First-principles data

[transition-state theory on optB88-vdW//r2SCAN+rVV10 (no better than guessing on published processes)] bare Ru(0001) versus β-Si3N4(0001) with 6.0 Si-H and 6.0 NH per nm², initial uptake of tricarbonyl(2,3-dimethylbutadiene)ruthenium with no inhibitor, at 10 Pa precursor (remark: r2SCAN+rVV10 missed its lab check on sticking probabilities; first steps on ideal surfaces, not a film's selectivity; the limits are for a further step that takes 1 s or no time; this approach missed its lab check on selectivity; uptake on Ru(0001) may be too high): lower bound of log₁₀(rA/rB) with A = Ru(0001) and B = H-terminated Si3N4 at 150 °C = 20.6, upper limit of the uptake-rate contrast in decades, Ru(0001) over H-terminated Si3N4, at 150 °C = 22.0